First-principles data

rutile TiO2 with 1 Ti replaced by La and 1 interstitial hydrogen in a supercell of 8 formula units (most stable of the configurations tested, unstressed, P1 space group) was studied in DD-PBE0 on r²SCAN+rVV10 geometries (remark: not checked against measurements; the rutile cell is partly reconstructed), where its calculated VBM–CBM gap equals 4.2 eV.
Within HSE06 on r²SCAN+rVV10 geometries, a van der Waals heterostructure of monolayer HfS2 on polar monolayer Ga2S3 (α-In2Se3 structure) ((1×1)/(1×1) cell, lattice mismatch taken up by the polar layer, its dipole and fourfold-coordinated side facing HfS2) (remark: not checked against measurements) is found to have a calculated VBM–CBM gap of 1.0 eV.
Within DFT-LDA, zinc blende GaN with Sc on 45.8% of the cation sites (stress-free, one quasi-random Ga26Sc22N48 cell) (remark: the same calculation in HSE06 missed its lab check) is found to have a calculated VBM–CBM gap (counting any defect levels) of 2.7 eV.
wurtzite AlN doped with 16.7% Gd on the cation sites ((0001)-oriented film at +2% biaxial strain, single Al40Gd8N48 special quasirandom structure) was studied in DFT (r2SCAN) (remark: the same calculation in HSE06 missed its lab check; 4f levels left out), where its calculated VBM–CBM gap (counting any defect levels) equals 3.6 eV.
Within HSE06 on r²SCAN+rVV10 geometries, wurtzite Al0.67Sc0.33N doped with 16.7% Y on the cation sites ((0001)-oriented film at -3% biaxial strain, single Al24Sc16Y8N48 special quasirandom structure) (remark: this method missed its lab check) is found to have a calculated VBM–CBM gap (counting any defect levels) of 4.1 eV.
rutile-structured TiO2 with Ti-site co-substitution of 4 Al and 4 Ta per 8-f.u. supercell (stress-free P-421m cell, most stable atomic arrangement found) was studied in DD-PBE0 on r²SCAN+rVV10 geometries (remark: not checked against measurements), where its calculated VBM–CBM gap equals 4.7 eV.
Within DFT (r2SCAN), Y,Ge-codoped polar orthorhombic (Pca2_1) Hf0.5Zr0.5O2 with Y on 12.5% and Ge on 6.25% of the cation sites and compensating vacancies on 3.12% of the O sites (unstressed, disorder represented by a single Hf13Zr13Y4Ge2O62 quasirandom cell) (remark: not checked against measurements) is found to have a calculated VBM–CBM gap (counting any defect levels) of 4.3 eV.
Within HSE06 on r²SCAN+rVV10 geometries, charge-compensated Gd-doped tetragonal ZrO2 (P42/nmc) with Gd on 12.5% of cation sites and vacancies on 3.12% of O sites (epitaxially strained to the (001) plane of the polar phase at -2% biaxial strain, in its own lowest-energy orientation, single Zr28Gd4O62 SQS) (remark: not checked against measurements; 4f levels left out) is found to have a calculated VBM–CBM gap (counting any defect levels) of 5.5 eV.